DFT results

formula, space group, case, method, theoretical bandgap energy [eV]
NiCu7, Fm-3m, "+2% biaxial strain in the (001) plane, other dimensions held", DFT (PBEsol), 0.00